First-principles data

## tetragonal TlInTe2 [I4/mcm], temperature: 300
r2SCAN+rVV10 results
largest principal value of the r2SCAN BTE lattice thermal conductivity tensor at 300 K: 1.00 W/m·K
average LTC at 300 K excluding isotope scattering, from r2SCAN Boltzmann transport calculations: 0.54 W/m·K
four-phonon contribution to the total scattering rate of heat-carrying phonons at 300 K (BTE, r2SCAN): 29.3 %
phonon MFP at 50% of cumulative κL at 300 K from the Boltzmann transport equation with r2SCAN: 3.9 nm
κL along a at 300 K (BTE, r2SCAN): 0.31 W/m·K
κL along b at 300 K (r2SCAN, phonon BTE): 0.31 W/m·K
lab value: thermal conductivity = 0.5 W/(m K) (TlSe type)

## BiSbTe₄ [P3m1], temperature: 600, bands: hse06, carriers: holes, doping: 19
strained cells' levels (r2SCAN, without spin-orbit coupling) results
hole deformation potential: 3.4 eV

## CdCs₂GeSe₄ [Pca2₁]
r2SCAN+rVV10 results
incompressibility: 23 GPa

## intermetallic Ba₂AgBi [Fm3̄m], temperature: 300, bands: hse06, carriers: holes, doping: 19
perturbation theory (r2SCAN) results
electronic relative permittivity εel provided to AMSET: 25.7

## Re₄W₃Al₄NaO₂₇ [Pc]
r2SCAN meta-GGA results
daylight transmittance at a film thickness of 10 nm: 96 %
negative of the ratio of the real to the imaginary part of the permittivity at 633 nm: 2.83
optical reflectivity at a wavelength of 633 nm: 37 %
variation of reflectance R with polarisation at 633 nm: 76 points
imaginary part of the interband dielectric function averaged over 800–2500 nm: 6.0
mean absorption cross section per unit volume of a small sphere in water at wavelengths from 700 to 1350 nm: 31.7 μm² per μm³

## TlGaTe2 [I4/mcm]
r2SCAN+rVV10 results
computed EP at the smallest direct gap: 0.00 eV

## hexagonal GeSb2Te4 [R-3m]
rev-vdW-DF2 results
computed electronic band gap: 0.19 eV

## CaMg2AsP [P3m1], temperature: 300
Boltzmann equation in r2SCAN results
lattice thermal conductivity (κxx + κyy + κzz)/3 at 300 K in r2SCAN: 5.9 W/m·K
lattice thermal conductivity along the least conductive direction at 300 K (BTE, r2SCAN): 4.70 W/m·K
ratio of κL in the most conductive direction to that in the least conductive at 300 K (Boltzmann transport, r²SCAN): 1.40
average frequency-normalised phonon linewidth at 300 K (Boltzmann transport, r2SCAN): 1.07 %
fractional contribution of intermode tunnelling to κph at T = 300 K from the phonon Boltzmann equation in r2SCAN: 1.24 %